Computed values

- Ag4Hg3Se9Sn2 (space group P1), p-type carriers: HSE06+SOC Seebeck coefficient α for a doping density of 1e+18/cm³ at 900 K 547 μV/K, Seebeck coefficient α for a doping density of 1e+19/cm³ at 900 K 502 μV/K, Seebeck coefficient α for a doping density of 1e+20/cm³ at 900 K 311 μV/K, Seebeck coefficient α for a doping density of 1e+21/cm³ at 900 K 142 μV/K
- MgScInS4 (space group Imma), at 300 K: r²SCAN phonon frequency at 50% of cumulative κ_lat (grain size 100 nm) 65 cm⁻¹, phonon frequency at 90% of cumulative κ_lat (grain size 100 nm) 169 cm⁻¹
- FrFeCl3 (space group C2/c): r²SCAN+U+rVV10 calculated Eg 2.98 eV
- GeMgO6Y2 (space group R-3): r²SCAN vibrational Helmholtz free energy at 50 K 68 meV per atom, vibrational Helmholtz free energy at 100 K 66 meV per atom, vibrational Helmholtz free energy at 200 K 56 meV per atom, vibrational Helmholtz free energy at 298 K 40 meV per atom, vibrational Helmholtz free energy at 600 K -46 meV per atom, vibrational Helmholtz free energy at 1000 K -216 meV per atom
- InK2NaP2 (space group Ibam): r²SCAN+rVV10 and r²SCAN strongest infrared line wavenumber 214 cm⁻¹, intensity of the strongest IR band 779 km/mol, ΣI_IR 1794 km/mol, highest polar LO phonon frequency 293 cm⁻¹
- As2Ca2Mg (space group Cmc2_1), at 600 K: r²SCAN+rVV10 κph ∥ a 2.1 W m⁻¹ K⁻¹, b-axis lattice thermal conductivity 1.3 W m⁻¹ K⁻¹, phonon thermal conductivity parallel to c 1.5 W m⁻¹ K⁻¹
- chalcopyrite MgP2Si: r²SCAN maximum longitudinal piezoelectric stress coefficient 0.23 C m⁻², maximum longitudinal piezoelectric strain constant 2.3 pC/N, max. piezo charge constant d (shear mode) 7.2 pC/N, magnitude of dh 0.0 pC/N, max. longitudinal piezo voltage constant g 25.9 mV m/N, highest electromechanical coupling constant K² (thickness mode) 0.4 %
- Y6RuO12 (space group R-3): r²SCAN rms atomic displacement of yttrium per Cartesian direction at 298 K 0.069 Å, rms atomic displacement of ruthenium per Cartesian direction at 298 K 0.057 Å, rms atomic displacement of oxygen per Cartesian direction at 298 K 0.082 Å
- MnPS3 (space group P-31m), at 600 K: r²SCAN+rVV10 50% quantile of the κL-weighted phonon frequency distribution 42 cm⁻¹, 90% quantile of the κL-weighted phonon frequency distribution 96 cm⁻¹
- O3Rh2 (space group Pbcn): r²SCAN rms atomic displacement of rhodium per Cartesian direction at 0 K 0.028 Å, rms atomic displacement of oxygen per Cartesian direction at 0 K 0.047 Å
- AlLaO4Sr (space group I4mm), at 300 K: r²SCAN 50% quantile of the κL-weighted phonon frequency distribution 70 cm⁻¹, 90% quantile of the κL-weighted phonon frequency distribution 394 cm⁻¹
- PdSSn (space group Pca2_1): r²SCAN (remark: without LO-TO splitting) maximum zone-center phonon frequency (no LO-TO splitting) 318 cm⁻¹
- GaMn2O6Zn (space group P1), at 600 K: r²SCAN+U phononic part of the thermal conductivity 4.3 W m⁻¹ K⁻¹, phonon thermal conductivity of the isotopically pure crystal 4.3 W m⁻¹ K⁻¹, lattice thermal conductivity at a grain size of 100 nm 3.3 W m⁻¹ K⁻¹, lattice contribution to the thermal diffusivity 1.1 mm²/s, CV per unit volume 3.89 MJ/(m³ K), specific-heat-weighted anharmonic phonon linewidth in percent of frequency 4.1
- beta-BeLi2O4Si: r²SCAN shortest Si–O bond length 1.63 Å, shortest Be–O bond length 1.64 Å, shortest Li–O bond length 1.93 Å
- CaNiO6Ru (space group C2), at 600 K: r²SCAN+U median heat-carrier speed in the most thermally conductive direction 2.9 km/s, median lifetime of the phonons responsible for heat conduction along the easiest heat-flow direction 2.3 ps
- AlBeGaSe4 (space group I-4): r²SCAN (remark: without LO-TO splitting) maximum zone-center phonon frequency (no LO-TO splitting) 478 cm⁻¹